## missing O atom near the interface of a GeO₂ film on Ge(111), 2.3 Å into the amorphous GeO2 from interface 1, at a site bonded to 2 Ge
HSE06 results
remark: one site in one model
total spin moment in charge state 0: 0.00 μ_B
d_min(Ge–Ge) across the vacancy, q = 0: 2.53 Å

## the reaction SiCl4* → SiCl3* + Cl* on Si-terminated tetragonal MoSi2(112) precovered with 2.4 (CH3)3CN per nm², 1.65 nm² cell
optB88-vdW//rev-vdW-DF2 results
remark: the same calculation in rev-vdW-DF2 missed its lab check on clean surfaces' barriers; the barrier may be too high, as the path starts above the reactants' lowest state; the surface itself rearranges; the layer rearranges into a higher form than its reference, and a lower one may exist; the barrier may be too low, as DFT didn't follow the whole path
activation energy from the adsorbed reactant: 1.55 eV
saddle-point energy with respect to the gaseous reactant: 0.99 eV